First-principles data

With PET-OMAD-S (machine-learned potential), we obtain for intermetallic Sc3MgGa2 [No. 123] a formation enthalpy of -0.45 eV/atom. With r²SCAN+rVV10, we obtain for Pb3O4 [P21/c] a formation enthalpy of -1.16 eV/atom. As measured, Pb3O4 (tetragonal, P42/mbc) has a formation enthalpy of -734.7 kJ/mol (298 K). Calculations on intermetallic AgCo4Sn [No. 216] with PBEsol yield a crystal density of 9.771 g/cc, a mean NN distance of 2.541 angstrom, a unit cell dimension a of 6.799 angstrom and an average nearest-neighbor distance at the 6-coordinate Co site of 2.404 angstrom. Calculations on barium copper silicide (Ba2CuSi) [No. 160] with PBEsol (remark: without LO-TO splitting) yield a highest Γ-point phonon frequency of 241 1/cm.